DFT results

With MACE-MPA-0 (machine-learned potential), we obtain for PbCoSO in Cmcm a volume of 18.0 Å³/atom.

With PET-MAD-S 1.6+D3(BJ) (machine-learned potential), we obtain for NaHgSb in P6$_3$/mmc a volume of 28.6 Å³/atom.

Calculations on InNbO$_2$ in R$\bar{3}$m with PBEsol yield a volume of 14.3 Å³/atom.

With vdW-DF-cx, we obtain for MoWO$_5$ in I4mm a volume of 17.5 Å³/atom.